rhombohedral Eu<sub>4</sub>Be<sub>3</sub>Si<sub>3</sub>F<sub>2</sub> in R3m, No. 160 | DFT (r2SCAN) | average volume per atom: 18.8 Å³/atom